First-principles data

According to DFT (r2SCAN), Ag2SrBa2 (space group P4/mbm) has an optical absorption per unit volume of a small spherical particle in water between 400 and 700 nm of 38 μm²/μm³ and an optical absorption per unit volume of a small spherical particle in water between 700 and 1350 nm of 6.8 μm²/μm³.
According to DFT (r2SCAN), GaCuAg2S4 (space group I-4) has a ρλ along the worst axis of 22.7 ×10⁻¹⁶ Ω m² and a spin polarization P of the electric current of 1 %.
At the r²SCAN + spin-orbit coupling level, BaZnBe2B2O6F2 (space group P-3) shows a SOC-induced valence-band spin splitting of 0.00 meV, a k-linear spin-splitting coefficient of the valence band of 0.00 eV Å, a conduction band spin-splitting energy of 0.00 meV and a spin-splitting coefficient αCB of 0.00 eV Å.
According to DFT (r2SCAN), Sc4CoBi (space group C2/c) has a ρλ along the worst axis of 176 ×10⁻¹⁶ Ω m² and a spin polarization P of the electric current of -6 %.
According to r²SCAN+rVV10, C9H15N3O (space group P-1) has a second-order elastic constant C24 of 7.7 GPa, a second-order elastic constant C25 of -1.5 GPa, a second-order elastic constant C26 of -5.8 GPa, a second-order elastic constant C34 of 1.0 GPa, a second-order elastic constant C35 of -0.6 GPa and a second-order elastic constant C36 of 0.3 GPa.
At the hybrid DFT (HSE06) level, Li2Ca3NpO6 (space group C2/m) shows a calculated minimum direct band gap of 3.74 eV.
At the DFT (r2SCAN) level, Ga2AuPdBa (space group P4/nmm) shows a NN Pd–Ga separation of 2.55 angstrom, a NN Au–Ga separation of 2.68 angstrom and a NN Ba–Pd separation of 3.44 angstrom.
According to DFT (r2SCAN), Ba2ZrNbO6 (space group Fm-3m) has a NN Nb–O separation of 2.04 angstrom, a NN Zr–O separation of 2.12 angstrom and a NN Ba–O separation of 2.94 angstrom.